Computed values

mBEEF predicts that the (100) In4GaNAs4 surface (I-4) (thickness t = 18.2 Å) has a computed Eg^dir of 0.732 eV.
PBEsol gives C49 TiSi2 an electronic DOS in a window of about ±0.4 eV centered on the Fermi energy of 0.285 states/eV per atom.
SevenNet-l3i5 (machine-learned potential) predicts that CuBSe2 (Pna2_1) has a ΔHf of -0.11 eV/atom.
mBEEF gives Cs2SnHgBr6 (R-3) a harmonic mean of the directional hole effective masses of 0.448 m_0.
vdW-DF3-opt1 predicts that the (110) WRu2Zn surface (P4/mmm) (thickness t = 8.6 Å) (remark: doubtful: it includes the strain energy of another functional's geometry) has a surface formation energy of 2.62 J/m².
r²SCAN gives a film, in (110) orientation, of PtHg (~8 Å thick, outermost Hg replaced by Cd) a computed electronic band gap of 0.00 eV.
HSE06 gives CoRh2SeS3 (R-3m) (remark: doubtful: it includes the strain energy of another functional's geometry) a formation energy referenced to the Fd-3m phases of CoRh2S4 and CoRh2Se4 of 4.282 meV/atom.
HSE06 predicts that InGa3Al2N6 (P31m) has a computed largest spacing between adjacent energy levels near the Fermi level of 3.393 eV and a computed energy of the lowest unoccupied state relative to the highest occupied state of 3.393 eV.